Calculated properties

crystal  space group  case  theory  directional harmonic mean hole mass ⟨1/mh*⟩⁻¹ [mₑ]  E_strain [meV atom⁻¹]  mean biaxial stress (tension positive) [GPa]
orthorhombic titanium orthosilicate (TiSiO4)  Cmmm  (001) in-plane biaxial strain of -0.5%  PBE  1.815  0.600  -2.081